Crystal & Symmetry & System & Method & Remark & Result \\
\hline
hydrogen interstitial (H_i) in a-In-Ga-Zn-O with In:Ga:Zn = 1:2:1 & - & 171-atom supercell, sample 5, E$_{F}$ at the CBM, referenced to ½H$_{2}$ & HSE06 (relaxed in HSE06) & a learned potential made the glass; the activation energy is too high, to judge by measurements; the highest saddle's energy is only estimated & formation energy of the most stable site plus percolation barrier for migration, charge +1 0.58 eV \\
iridium & Fm-3m & bromine hopping between interstitial positions, at the energy maximum along the 3D migration pathway, Br 6-fold coordinated by Ir, host Ir pushed off regular sites & r2SCAN meta-GGA & - & q$_{Bader}$(Br) 0.00 e; QTAIM atomic basin volume of Br 12.3 Å³ \\